Simulation summary

TiNb2CN2 (P3m1) | PBEsol+DMFT | calculated VBM–CBM gap 0.00 eV
Nb6CuAg3 (Amm2) | DFT (PBEsol) (remark: doubtful: it relaxed to a cell whose proportions differ from the given one's by over 8%) | calculated VBM–CBM gap 0.00 eV
Ba2TlVO6 (I4/m), on the lattice of Ba2TlNbO6 | r2SCAN0+SOC (remark: doubtful) | calculated VBM–CBM gap 3.20 eV
Zr4CB3 (P2/m) | HSE06 hybrid DFT | calculated VBM–CBM gap 0.00 eV
SrSnZnSb2 (Cmc2_1), in the unit cell of BaSnZnSb2 | DFT (PBEsol) | calculated VBM–CBM gap 0.00 eV
Nb3TiCN3 (P4mm) | HSE06 hybrid DFT | calculated VBM–CBM gap 0.00 eV
MgRh2PtB (P4/mmm) | HSE06 hybrid DFT | calculated VBM–CBM gap 0.00 eV
KLi2BP2 (I4/mmm) | HSE06 hybrid DFT | calculated VBM–CBM gap 2.24 eV